DFT results

Crystal	Space group	Functional	Bulk modulus K [GPa]
Ti₂CaN₃	Immm, #71	MACE-MPA-0 (machine-learned potential)	151
Zr2TiS3H3I3	Cm	HSE06+D3(BJ)	56
PbInTe	R-3m, #166	rVV10	24
Ni₄ScSb	F-43m, #216	PET-OMat-S (machine-learned potential)	139